Simulation summary

With DD-PBE0 on HSE06 geometries, we obtain for the V_B–O_N pair in boron nitride (BN) (space group F-43m, no. 216) (charge -1, spin 1/2, about Cs symmetry, nucleus: O with 3 B at 1.52 Å, part of the defect, 2.82 Å from the atom with the most spin) a ¹⁷O hyperfine coupling (Axx + Ayy + Azz)/3 of 3.20 MHz, an axial component of the ¹⁷O hyperfine tensor, (A∥ − A_iso)/2 of -0.48 MHz, a nuclear quadrupole coupling constant of ¹⁷O of 8.51 MHz and a N↑ − N↓ in the atom's Voronoi cell of 0.001 electrons.

Calculations on an ordered monolayer of the amine C10H6F17N (R-NH2 → RNH2*, R = 1H,1H,2H,2H-perfluorodecyl) on adsorbate-free Ru(0001) surface (molecular coverage 3.17 nm⁻², 2 per periodic cell) with rev-vdW-DF2 (remark: this kind of calculation missed its lab check; such tilts were far too large) yield an average chain tilt angle with respect to the surface normal of 35 deg.

With r2SCAN molecular dynamics, we obtain for one impact of a neutral 25 eV Kr atom on Mo(110) surface with θ_O = 0.5 ML in threefold hollow sites and (2×1) order (θ = 0°, impact point 0.1 Å from the uppermost Mo atom, impact parameters 1.77 Å and 1.78 Å to two O atoms at +1.1 Å and +1.1 Å relative to the top, Ts = 0 K) (remark: one trajectory, not a mean) a max. Kr depth relative to the highest host atom (positive below, negative above) of -1.51 Å, a projectile–Mo distance of closest approach of 1.75 Å, a projectile–O distance of closest approach of 2.18 Å, a maximum recoil energy Er,max of Mo slab atoms of 13.60 eV and a maximum recoil energy Er,max of O slab atoms of 0.71 eV.

Calculations on CHOH adsorbed on Rh(111) precovered with 9.9 F per nm² (1.01 nm² cell) with RPBE//rev-vdW-DF2 (remark: the same calculation in rev-vdW-DF2 missed its lab check on clean surfaces) yield a formation energy taking CH4(g), H2O(g) and H2(g) as reference states of 1.54 eV and a shift in adsorption energy vs. the clean surface (positive if weaker) of -0.37 eV.

Calculations on o-HfO2 (Pca2_1) anion-doped with Se on 1.56% of the anion sublattice (unstrained Hf32O63Se supercell) with DFT-LDA (remark: not checked against measurements) yield an a-axis lattice constant of 5.203 Å, a b-axis lattice parameter of 5.002 Å and a lattice parameter c of 5.007 Å.

Calculations on an O atom (bonded to 2 Ga at 1.89 to 1.97 Å and 1 Zn at 2.03 Å; 2.3 Å from the defect's centre; 2.3 Å into the amorphous InGaZnO4 from the interface) at N on O's site with added H (charge 0; 0.7 Å into the amorphous InGaZnO4 from the interface) in a stack of amorphous Al2O3 on an amorphous InGaZnO4 substrate with PBEsol ΔSCF on HSE06 geometries (remark: atoms' shifts narrowly missed their lab check; one small model of the interface; includes a wider rearrangement of the stack) yield an O 1s binding energy shift with respect to the same atom without the defect of -0.30 eV, an O 1s chemical shift due to initial-state effects, relative to the same atom in the defect-free system of -0.36 eV and a final-state component of the O 1s CLS vs. the same atom in the defect-free cell of 0.06 eV.

With r2SCAN ΔSCF on r2SCAN+rVV10 geometries, we obtain for a surface In atom (bonded to 2 P, and to N of the adsorbate; 0.7 Å below the adsorbate-free surface's top heavy atom) beside reacted NF3 (split into N (on In and P), 2 × F (on P) and F (on In)) on pristine InP (110) facet (coverage 0.68 × 10¹⁴ cm⁻²) (remark: its lab check passed, but had no case like this; its calibration, in a metal, may not carry over; other products may be lower) an EB(In 3d5/2) (adsorbate-free surface E_vac = 0, calibrated to one experimental line) of 449.99 eV.

With G0W0@ωB97X-D3(BJ)//ωB97X-D3(BJ), we obtain for gaseous Pd(allyl)(NH2) (name: (allyl)(amido)palladium) (remark: not checked against measurements) a negative of the energy of occupied level 13 relative to vacuum, counted from the highest, degenerate levels grouped of 19.3 eV, a negative of the energy of occupied level 14 relative to vacuum, counted from the highest, degenerate levels grouped of 22.3 eV, a negative of the energy of occupied level 15 relative to vacuum, counted from the highest, degenerate levels grouped of 24.7 eV and a negative of the energy of occupied level 16 relative to vacuum, counted from the highest, degenerate levels grouped of 25.9 eV.

Calculations on an O atom (bonded to 2 In and 2 Zn at 2.01 to 2.32 Å) in In-Zn-O in the amorphous phase (In:Zn at. ratio 1:5) (melt-quench model no. 4, without defects) with LAK on r2SCAN geometries (remark: such values missed their lab check; a learned potential made the glass) yield a C_Q(¹⁷O) of 3.35 MHz.

With harmonic transition-state theory on RPBE//rev-vdW-DF2, we obtain for the reaction Ir(EtCp)(cod)* + O* → Ir(EtCp)* + cyclo[CH(O)CH2CH2CHCHCH2CH2CH]* on Ir(111) precovered with 5.0 O per nm² (1.61 nm² cell, cod: 1,5-cyclooctadiene) (remark: DFT didn't follow the whole path; may be too fast, as any rise to the separated fragments isn't counted) a log₁₀(k1/s⁻¹), forward step, per site with θ = 1 for each adsorbed reactant, T = 200 °C of -11.6, a log₁₀(k1/s⁻¹), forward step, per site with θ = 1 for each adsorbed reactant, T = 300 °C of -7.1 and a log₁₀(k1/s⁻¹), forward step, per site with θ = 1 for each adsorbed reactant, T = 400 °C of -4.0.

With r2SCAN with HSE06 band edges, we obtain for Ti on Ga's site in Ga7AlAs8 (space group F-43m) (an ordered alloy, on the 24g site with 4 As neighbours at a mean 2.46 Å) (remark: unreliable, as a larger cell changes the relaxation energy greatly; this method missed its lab check on levels) an E_rel (e⁻ capture at q = +1) of 0.10 eV.

Calculations on an O atom (bonded to 3 In at 2.08 to 2.26 Å) in In-Ga-O in the amorphous phase (In:Ga at. ratio 3:1) (melt-quench model no. 8, without defects) with LAK on r2SCAN geometries (remark: such values missed their lab check; a learned potential made the glass) yield a C_Q(¹⁷O) of 4.27 MHz.

With transition-state theory with Eckart tunneling on ωB97M-V//ωB97X-D3(BJ), we obtain for the gas-phase abstraction MoO2Cl2 + GeH3 → MoO2Cl + GeH3Cl (remark: not checked against measurements; part of the path wasn't followed, so the barrier may be higher; overstated, as the saddle lies below the reactants) a log10 per-collision reaction probability (HPL, 100 °C) of -2.9, a log10 per-collision reaction probability (HPL, 200 °C) of -3.3, a log10 per-collision reaction probability (HPL, 300 °C) of -3.5 and a log10 per-collision reaction probability (HPL, 400 °C) of -3.6.

Calculations on the Sc_Hf–N_O pair in hafnium oxide (HfO2) (space group Pca21, no. 29) (charge +1, spin 1/2, on the O site with 3 Hf at a mean 2.10 Å, about C1 symmetry, nucleus: Sc with 6 O at 1.99 to 2.27 Å and 1 N at 2.08 Å, part of the defect, 2.08 Å from the atom with the most spin) with PBEsol on HSE06 geometries (remark: the electron may be partly the host's own) yield a N↑ − N↓ in the atom's Voronoi cell of 0.005 electrons.

With harmonic transition-state theory on r2SCAN+rVV10//rev-vdW-DF2, we obtain for the reaction Co(CO)3(NO)* → Co(CO)3* + NO* on Al/Co-terminated CoAl(110) precovered with 14.3 Al per nm² (0.91 nm² cell) (remark: the same calculation in rev-vdW-DF2 missed its lab check on clean surfaces' barriers; the surface itself rearranges; the layer rearranges into a lower form than its reference; an adsorbed state may be short-lived; only an estimate, as no saddle converged; the slab's lower magnetic state isn't used; may be too fast, as any rise to the separated fragments isn't counted) a log10 k_fwd (s⁻¹) at 200 °C of 8.4, a log10 k_fwd (s⁻¹) at 300 °C of 9.2 and a log10 k_fwd (s⁻¹) at 400 °C of 9.7.

With PBEsol on rescaled r2SCAN geometries, we obtain for Ar bound to the Si vacancy in cobalt disilicide (CoSi2) (space group Fm-3m, no. 225) (Ar coordinated by 4 Co and 6 Si) (remark: not checked against measurements) a ZPE-uncorrected E_bind(Ar_i–vacancy) with attraction taken as positive of 2.38 eV and a vacancy trap binding energy for the argon interstitial (attraction positive, r2SCAN ZPVE included) of 2.38 eV.